First-principles data

[r²SCAN] Lu-doped layered hexagonal GaN (8.33% of cation sites, layers held flat), lattice-matched in plane to wurtzite (0001), biaxially strained by -2%, one SQS supercell (Ga44Lu4N48) (remark: not checked against measurements): unit-cell parameter a = 3.164 Å, lattice constant c = 5.701 Å
[transition-state theory on rev-vdW-DF2//r2SCAN+rVV10] amorphous SiO2 with 4.1 OH per 100 Å² of surface, reaction [C2F3O2]* + Ru(tmm)(CO)3 → [C2F3O2]Ru(tmm)(CO)2* + CO (Ru(tmm)(CO)3 = tricarbonyl(trimethylenemethane)ruthenium) at a full inhibitor layer of CF3COOH (bound by CF3COOH + OH* → C2O2F3* + H2O; 3.4 per nm²), less one molecule per cell,, 1.45 nm² surface unit cell, gas-phase pressure of 10 Pa (remark: not checked against measurements; an unconfirmed saddle; one patch of a glass that a learned potential made; the slab has a lower form; with estimated vibrations): log10(net TOF / s⁻¹) at 150 °C, without competing reactions = -17.7, log10(net TOF / s⁻¹) at 250 °C, without competing reactions = -14.7, log10(net TOF / s⁻¹) at 350 °C, without competing reactions = -12.6